crystal, symmetry, method, mean spin splitting at the Fermi level in r2SCAN [meV]
La2NiIrSi6, P4mm, r2SCAN with spin-orbit coupling, 54
InTa2S4, Pmm2, r2SCAN with spin-orbit coupling, 140